GGA-PBEsol run on rock-salt rubidium chloride finished: G_VRH = 8.39 GPa, E_Hill = 21.54 GPa, elastic stiffness coefficient c11 = 39.05 GPa, elastic stiffness coefficient c12 = 5.37 GPa, elastic stiffness coefficient c44 = 5.05 GPa [experiment: shear modulus 7.8 GPa, Young's modulus 19 GPa (polycrystal, 298 K), C11 37.49 GPa (single crystal, 259 K), C12 6.3 GPa (rocksalt), C44 4.7 GPa (cubic, 298 K)]
PET-OMat-S (machine-learned potential) run on Cd₂HgSeTe₂ (I4̄m2) finished: bulk modulus B0 = 37 GPa